First-principles data

Formula, Symmetry, Theory, Average volume per atom [Å³ per atom]
sodium cobalt oxide (Na2Co5O10), P-1, r2SCAN+U+rVV10, 11.0